Computed values

According to r2SCAN-D4/SMD//B3LYP-D4, Si nitride Si-N scission by H<sub>2</sub>SO<sub>4</sub> (Si(OH)<sub>3</sub>-NHSiH<sub>3</sub> cluster, aqueous phase) (associative route in 1 M pre-associated etchant with 3 extra explicit solvent waters) (remark: this method missed its lab check; ωB97M-V's Si-N barriers are far below those from measured etch rates) has an activation free energy at 25 °C (largest rise from the reactants or any earlier minimum) of 25.9 kJ mol⁻¹ and a log10 of the Eyring rate constant per bond (s⁻¹) at 25 °C and 1 M preassociated etchant of 8.3.

At the ωB97M-V/C-PCM//B3LYP-D4 level, the aqueous Si etch reaction in which HF aided by acetic acid cleaves the Si-Si bond of the model cluster Si(SiH<sub>3</sub>)F<sub>2</sub>-SiH<sub>3</sub> (associative route in 1 M pre-associated etchant with 3 extra explicit solvent waters) (remark: this method missed its lab check; rough, as its top isn't a saddle; B3LYP-D4 and ωB97M-V disagree, so the saddle may be misplaced) shows an activation free energy at 25 °C (largest rise from the reactants or any earlier minimum) of 92.9 kJ mol⁻¹ and a log10 of the Eyring rate constant per bond (s⁻¹) at 25 °C and 1 M preassociated etchant of -3.5.

At the rev-vdW-DF2 level, Re/1H-TaS<sub>2</sub> monolayer with one upper-face S monovacancy (one Re atom, no substrate) (remark: the same calculation in r2SCAN+rVV10 missed its lab check) shows an adsorption energy at the most stable site relative to bulk Re, negative if more stable than the bulk of 2.44 eV, a formation energy of the pass-through transition state, referenced to bulk Re of 4.73 eV, a ΔE<sub>min</sub> (ref. adatom on pristine sheet) of 0.59 eV and an energy change from an adatom on the pristine sheet to the transition state for crossing the sheet of 2.87 eV.

According to ωB97M-V//ωB97X-D3(BJ), gaseous BiS (name: bismuth monosulfide) has a ground-state 2S + 1 value of 2.

According to RPBE, diffusion of B atoms along the Σ5 (310) symmetric tilt grain boundary ([001] tilt axis) in bcc W (remark: the same calculation in r2SCAN missed its lab check) has a sum of migration energy along [001] and any defect formation energy of 2.67 eV, a sum of migration energy along [1-30] and any defect formation energy of 2.67 eV, a minimum activation energy over directions, referenced to bulk diffusion of 1.10 eV and a Q<sub>gb</sub>,min − Q<sub>bulk</sub> + E<sub>seg</sub> of -2.83 eV.

According to PBEsol, Hf<sub>0.5</sub>Zr<sub>0.5</sub>O<sub>2</sub> in the monoclinic P21/c phase (0 GPa, Hf<sub>16</sub>Zr<sub>16</sub>O<sub>64</sub> quasirandom supercell, single configuration) (remark: not checked against measurements) has an average ion-clamped dielectric constant ε<sub>∞</sub> of 5.13.

At the CCSD(T)//ωB97X-D3(BJ) level, the gas-phase dissociative ionization e⁻ + AlCl(OiPr) → AlCl⁺ + OiPr + 2 e⁻ (remark: not checked against measurements) shows a 0 K thermochemical limit for the reaction of 12.17 eV.

At the RPBE//rev-vdW-DF2 level, the dissociation of adsorbed NH<sub>3</sub> into adsorbed NH<sub>2</sub> and H on Pt(111) shows an E<sub>a</sub> from the adsorbed reactant of 1.41 eV and an E<sub>TS</sub> relative to the gas-phase reactant of 0.79 eV.

According to RPBE, the Σ3 (111)[1-10] symmetric tilt grain boundary in fcc Rh (0 K tensile test along the boundary normal without Poisson contraction, 12-site bicrystal, smallest width 2.7 Å, boundary separation 13 Å, cutoff energy 450 eV, strain referenced to the pristine bicrystal length, tensile positive) has a normal stress at 14.25% strain of 32.9 GPa.

At the optB88-vdW on rev-vdW-DF2 geometries level, an ordered monolayer of the phosphonic acid C7H9O3P (R-PO(OH)2 → RPO3H* + H*, R = benzyl, H* on a surface anion) on bare Cu2O(111) (3.23 molecules per nm², 1 per cell) (remark: this kind of calculation missed its lab check; such changes were mostly too negative; a non-stoichiometric surface may be more stable; includes a rearrangement of the surface) shows a coating-induced work function change Δφ from the vacuum level shift under flat-band conditions of -1.00 eV.

According to B2GP-PLYP-D3(BJ)//ωB97X-D3(BJ), gaseous MoO(NH2)2 (name: diamidooxomolybdenum) (remark: not checked against measurements; a ground state's spin is unsure) has a vertical ionization potential of 6.90 eV, a first adiabatic ionization energy of 6.90 eV, a vertical electron affinity of 0.02 eV and an EA_adiab of 0.87 eV.

According to LDA, a 5-layer stack of MoS2 in AbA BcB AbA CaC AcA stacking (sites lettered from the bottom, anions in capitals) (remark: not checked against measurements) has an interplanar spacing across the van der Waals gap between layers 1 and 2 from the bottom of 2.893 Å, an interplanar spacing across the van der Waals gap between layers 2 and 3 from the bottom of 2.896 Å, an interplanar spacing across the van der Waals gap between layers 3 and 4 from the bottom of 2.898 Å and an interplanar spacing across the van der Waals gap between layers 4 and 5 from the bottom of 2.926 Å.